| crystal | symmetry | case | functional | electron affinity (EA) [eV] |
|---|---|---|---|---|
| Rh2O3 | R-3c | (0001) surface, 9.3 Å film | GGA-PBEsol | 4.63 |
| InGaN₂(1 0 0) | #31 | 6.8 Å film | HSE06@PBE | 4.51 |